{"formula": "Na5Nd4Ge4O16F", "sg": "I-4", "xc": "r²SCAN+rVV10", "incompressibility [GPa]": 95}
{"formula": "CoRhS4", "sg": "P21/c", "xc": "r2SCAN", "net spin moment [μB per atom]": 0.33}
{"formula": "rhombohedral Rb2Sn2O3 (rubidium tin oxide)", "sg": "R-3m", "xc": "r²SCAN+rVV10", "modulus of rigidity [GPa]": 24, "Young's modulus of elasticity [GPa]": 59}
{"formula": "monoclinic Ca-Cu-Al compound Ca2Cu7Al3", "sg": "P2/m", "xc": "r2SCAN", "net spin moment [μB per atom]": 0.00}
{"formula": "orthorhombic Ag-Au compound Ag4Au3", "sg": "Immm", "xc": "r2SCAN", "net spin moment [μB per atom]": 0.00}
{"formula": "hexagonal Ho-Pt-In compound HoPtIn", "sg": "P-62m", "xc": "r2SCAN", "intrinsic resistivity at 300 K [μΩ·cm]": 43.6}
{"formula": "orthorhombic BaTm2O4 (barium thulium oxide)", "sg": "Cmcm", "xc": "r2SCAN", "crystallographic density D_x [g/cm^3]": 8.47, "energy relative to competing phases [meV atom⁻¹]": 48}
{"formula": "SrIn2N2", "sg": "R-3m", "xc": "HSE06", "computed energy gap [eV]": 1.07}